Simulation summary

- C22H12S4 [P-1]: vdW-DF2 formation energy per atom -0.1 eV/atom
- YWN3 [C2/m]: LC-ωPBE calculated minimum direct band gap 6.830 eV
- Sn3S4Te2 [P3m1], on the lattice of Mo3S4Te2: HSE06+D3(BJ) DOS near EF (about ±0.2 eV) 0.211 states/eV per atom
- WTa2S4Se2 [P-6m2], -4.5% biaxial strain in the (0001) plane, other dimensions held: r2SCAN+D3(BJ) DOS near EF (about ±0.2 eV) 0.504 states/eV per atom, strain energy per atom 72.82 meV atom⁻¹, average in-plane stress (tensile positive) -13.89 GPa